| Compound | Theory | Remark | Diffuson thermal conductivity (Allen-Feldman) at room temperature [W/m-K] | Thermal diffusivity α at room temperature [mm²/s] |
|---|---|---|---|---|
| glassy germanium-selenium-sulfur (11 at.% Ge, 81 at.% Se and 8 at.% S) | r2SCAN+rVV10 | a learned potential made the glass; this method failed its lab check; its conductivities tend to be low | 0.125 | 0.0992 |
| glassy germanium-antimony-selenium-sulfur (24 at.% Ge, 19 at.% Sb, 44 at.% Se and 13 at.% S) | r2SCAN+rVV10 | a learned potential made the glass; this method failed its lab check; its conductivities tend to be low | 0.156 | 0.115 |
| glassy Ta₁₃.₁Al₁₀.₂Hf₉.₅O₆₇.₂ | r2SCAN+rVV10 | a learned potential made the glass; this method failed its lab check; its conductivities tend to be low | 0.743 | 0.315 |
| glassy germanium-arsenic-antimony-tellurium (31 at.% Ge, 25 at.% As, 13 at.% Sb and 31 at.% Te) | r2SCAN+rVV10 | a learned potential made the glass; this method failed its lab check; its conductivities tend to be low | 0.162 | 0.119 |